Calculated properties

PW91 predicts that the (100) face of Pb3S2Se (C2/m) (t_film = 12.9 Å) has a VBM depth below vacuum of 4.65 eV.
r2SCAN+rVV10 predicts that the (010) face of FeB-type YPt (Pnma) (t_film = 9.0 Å) has a work function Φ of 3.64 eV.
PET-MAD-S 1.6 (machine-learned potential) gives the (0001) surface of omega-Zr (P6/mmm) (14.7 Å film) a surface energy γ of 2.29 J/m2. Experimentally, Zr (α (hcp), P63/mmc) has a mean surface energy of 1.9 J/m².
LDA predicts that a C_{Ge} center in diamond-cubic Ge (Fd-3m) (1/32 substitution) has an energy of substitution of 2.26 eV.
r²SCAN predicts that LaLuO2Cl2 (Imma) (remark: doubtful: it includes the strain energy of another functional's geometry) has an enthalpy of mixing ΔH_mix from the P4/nmm end members LaOCl and LuOCl of 15.46 meV atom⁻¹.
rev-vdW-DF2 predicts that the (110) face of Zr4TaC5 (I4/mmm) (t_film = 4.6 Å) has an electronic DOS in a window of about ±0.2 eV centered on the Fermi energy of 0.259 states/eV per atom.
PBE+D3(BJ) predicts that the (10-10) face of wurtzite GaP (t_film = 10.1 Å) has a VBM depth below vacuum of 5.23 eV. As measured, GaP (F-43m) has an ionisation energy of 6 eV (approximate).
r²SCAN gives a neutral V_{Pb} center in PbGe (F-43m) (32 atoms/cell) (remark: doubtful) an electronic DOS in a window of about ±0.4 eV centered on the Fermi energy of 0.390 states/eV per atom.
PBE+D4 predicts that alpha-CuInSe2 (remark: doubtful: it includes the strain energy of another functional's geometry) has a ΔE_f of -0.40 eV/atom. When CuInSe2 (I-42d) is measured, the formation enthalpy is -200 kJ/mol, or -0.52 eV/atom.
WC gives a neutral In_{As} center (site 1 of 4) in ordered InAs0.8Sb0.2 (Cm) (30 atoms/cell) a total spin moment m_s of the cell of 0.099 μ_B and a maximum local spin moment of 0.015 μ_B.
PBE0@PBE predicts that HfZrS2Se2 (P2/m) has a calculated E_g of 1.74 eV.
PBEsol gives the (001) face of ordered Zr0.5Hf0.5O2 (P2/c) (t_film = 5.3 Å) a calculated direct gap E_g,dir of 3.763 eV.